At the HSE06 (partly with r2SCAN force constants) + T-matrix and Boltzmann transport level, Ge at the C position (GeC) in 3C-silicon carbide (F-43m) (neutral, 1e20 defects/cm³) (remark: the same calculation in r2SCAN missed its lab check; may not be converged in the phonon mesh) shows a lattice thermal conductivity at room temperature with a boundary scattering length of 20 nm of 29.8 W m-1 K-1, a lattice thermal conductivity at room temperature with a boundary scattering length of 100 nm of 63.9 W m-1 K-1 and a lattice thermal conductivity at room temperature with a boundary scattering length of 1000 nm of 106 W m-1 K-1.